First-principles data

* GaAlAsSb [R3m], sheared by +4.5% between the [0001] and [1-100] axes: PET-OMat-S+D3(BJ) (machine-learned potential) strain energy 4.371 meV/atom, shear component of the stress tensor 1.206 GPa
* Fe2O3 [R-3c], +1% isotropic strain within the (10-10) plane: MACE-MPA-0 (machine-learned potential) strain energy 1.778 meV/atom, average in-plane normal stress (+ tensile, − compressive) 2.653 GPa
* PdNiGe2 [Pmn21], -2.4% biaxial strain in the (010) plane: MACE-MPA-0 (machine-learned potential) strain energy 7.707 meV/atom, average in-plane normal stress (+ tensile, − compressive) -3.472 GPa
* K2HgO2 [I4/mmm], +0.5% uniaxial strain along [110]: PET-OMat-S (machine-learned potential) strain energy 0.061 meV/atom, uniaxial stress (+ tensile, − compressive) 0.172 GPa
* ordered NiGe0.5Si0.5 [Pmn2_1], +3% isotropic strain within the (001) plane: SevenNet-l3i5 (machine-learned potential) strain energy 9.963 meV/atom, average in-plane normal stress (+ tensile, − compressive) 3.983 GPa
* WTeSe, sheet, isotropic in-plane strain of +0.75%: Stillinger-Weber (force field) strain energy 1.503 meV/atom, mean in-plane 2D stress (positive = tensile) 0.932 N/m
* ScInBi2O6 [R3], sheared by +4.5% between the [0001] and [11-20] axes: r2SCAN meta-GGA strain energy 3.387 meV/atom, shear component of the stress tensor 1.732 GPa
* Zn3GeO4 [R3m], -1% isotropic strain within the (0001) plane: rev-vdW-DF2 strain energy 1.749 meV/atom, average in-plane normal stress (+ tensile, − compressive) -2.086 GPa
* ordered Ta0.5Nb0.5C [P4/mmm], +1.5% uniaxial strain parallel to [110]: PET-OMat-S (machine-learned potential) strain energy 4.200 meV/atom, uniaxial stress (+ tensile, − compressive) 7.711 GPa
* alpha-cristobalite SiO2, +1% isotropic strain within the (100) plane: PW91 strain energy 0.527 meV/atom, average in-plane normal stress (+ tensile, − compressive) 0.543 GPa
* ordered GeS0.5Te0.5 [R3m], +1.5% isotropic strain within the (10-10) plane: DFT (PBE) strain energy 1.892 meV/atom, average in-plane normal stress (+ tensile, − compressive) 0.812 GPa
* HfTa3 [Cmmm], +1.5% uniaxial strain parallel to [001]: CHGNet 0.3.0 (machine-learned potential) strain energy 0.982 meV/atom, uniaxial stress (+ tensile, − compressive) 1.137 GPa